Compound & System & Method & Remark & Result \\
\hline
α-quartz SiO2(0001) with a geminal silanol density of 9.7 nm⁻² & etch step (*O)SiF3 + CH2F2(g) → *OCH2F + SiF4(g) (CH2F2 breaking the last Si-O back bond; once the site has reacted with 1 HF), simulation cell of 1.44 nm² & r2SCAN+rVV10 & - & zero-point correction to the reaction energy (from the separated reactants to the separated products) 0.02 eV \\
bare (10-10) facet of GaN & etch step *GaCl + Cl2(g) → *GaCl-Cl + Cl (on 1 N), where Cl is shared with Ga (Cl2 splitting its Cl-Cl bond; once the site has reacted with 1 Cl2), surface area of 0.99 nm² per cell & r2SCAN+rVV10 & other bonds change too; the product is barely a minimum; the product isn't quite the equation's & zero-point correction to the reaction energy (from the separated reactants to the product) 0.03 eV \\
bare GaAs(001)-c(4×4) (β structure) & reaction NH2N(CH3)2(g) → NH2* + N(CH3)2* (dissociative adsorption) at the two atoms of one dimer (bare As and bare As), central dimer of the block, 1.28 nm² surface cell & r2SCAN+rVV10 & other bonds change too & zero-point correction to the reaction energy (from the separated reactants to the product) -0.04 eV \\
a-Si3N4 surface at coverages of 4.3 nm⁻² for NH2 and 4.3 nm⁻² for NH & etch step (*N)SiF3 + HCl(g) → *NH + SiClF3(g) (HCl breaking the last Si-N back bond; once the site has reacted with 2 HF), scission of the 1.68 Å bond at the Si with starting bonds Si-F 1.57, 1.58, 1.59 Å and Si-N 1.68 Å, in-plane cell area 1.16 nm² & r2SCAN+rVV10 & its edge-sharing tetrahedra may be unusually reactive; one patch of a glass that a learned potential made; one site of one small amorphous model; the reference surface relaxed to a lower form; the surface is metastable, as it has a lower form & zero-point correction to the reaction energy (from the separated reactants to the separated products) 0.11 eV \\
(2×1)-reconstructed Si(100) surface with each dimer atom capped by a single F & etch step (*Si)2(*SiF)SnF + F2(g) → (*Si)(*SiF)SnF2 + *SiF (F2 breaking the Sn-Si back bond; Sn in place of the reacting Si atom), simulation cell of 1.18 nm² & r2SCAN+rVV10 & - & zero-point correction to the reaction energy (from the separated reactants to the product) 0.06 eV \\
hydroxylated monoclinic HfO2(-111) with 2.3 terminal and 2.3 bridging OH/nm² & reaction O-Hf(NMe2)3* + OH → O-Hf(NMe2)2(OH)* + NMe2 (ligand's substitution by a radical; following O-H* + Hf(NMe2)4 → O-Hf(NMe2)3* + HNMe2; the grafted Hf is bonded to two O of the surface), A = 1.31 nm² per surface cell & r2SCAN+rVV10 & - & zero-point correction to the reaction energy (from the separated reactants to the separated products) 0.12 eV \\